{"compound": "ZnPtIrO6", "space_group": "P-31c", "method": "r2SCAN shifted to the HSE06 gap", "calculated onset above band gap [eV]": 0.01, "onset of direct absorption at 10 per μm [eV]": 1.31, "direct absorption at 589 nm [per μm]": 53, "efficiency of an ideal solar cell 0.5 μm thick by direct absorption [%]": 32.8}
{"compound": "CsKGeSe3", "space_group": "C2/m", "method": "r2SCAN+rVV10 shifted to the HSE06 gap", "calculated onset above band gap [eV]": 0.30, "onset of direct absorption at 10 per μm [eV]": 3.39, "direct absorption at 589 nm [per μm]": 0.00, "efficiency of an ideal solar cell 0.5 μm thick by direct absorption [%]": 6.8}
{"compound": "K3Au3Bi2 intermetallic", "space_group": "R-3m", "method": "r2SCAN shifted to the HSE06 gap+SOC", "calculated onset above band gap [eV]": 0.07, "onset of direct absorption at 10 per μm [eV]": 1.59, "direct absorption at 589 nm [per μm]": 47, "efficiency of an ideal solar cell 0.5 μm thick by direct absorption [%]": 23.8}
{"compound": "BaCuH3", "space_group": "Cmc21", "method": "r2SCAN shifted to the HSE06 gap", "calculated onset above band gap [eV]": 0.28, "onset of direct absorption at 10 per μm [eV]": 3.01, "direct absorption at 589 nm [per μm]": 0.00, "efficiency of an ideal solar cell 0.5 μm thick by direct absorption [%]": 8.7}
{"compound": "Sr3TiV2O9 (strontium titanium vanadium oxide)", "space_group": "C2", "method": "r2SCAN+U shifted to the HSE06 gap", "calculated onset above band gap [eV]": 0.88, "onset of direct absorption at 10 per μm [eV]": 2.84, "direct absorption at 589 nm [per μm]": 0.10, "efficiency of an ideal solar cell 0.5 μm thick by direct absorption [%]": 5.3}
{"compound": "AgRe2O8 (silver rhenium oxide)", "space_group": "P-1", "method": "r2SCAN+rVV10 shifted to the HSE06 gap", "calculated onset above band gap [eV]": 0.31, "onset of direct absorption at 10 per μm [eV]": 3.37, "direct absorption at 589 nm [per μm]": 0.00, "efficiency of an ideal solar cell 0.5 μm thick by direct absorption [%]": 9.2}
{"compound": "AsI3 (arsenous iodide)", "space_group": "R-3", "method": "r2SCAN shifted to the HSE06 gap+SOC", "calculated onset above band gap [eV]": 0.16, "onset of direct absorption at 10 per μm [eV]": 2.70, "direct absorption at 589 nm [per μm]": 0.00, "efficiency of an ideal solar cell 0.5 μm thick by direct absorption [%]": 9.1}
{"compound": "TlAcCl (thallium actinium chloride)", "space_group": "R-3m", "method": "r2SCAN shifted to the HSE06 gap+SOC", "calculated onset above band gap [eV]": 0.06, "onset of direct absorption at 10 per μm [eV]": 1.25, "direct absorption at 589 nm [per μm]": 45, "efficiency of an ideal solar cell 0.5 μm thick by direct absorption [%]": 25.8}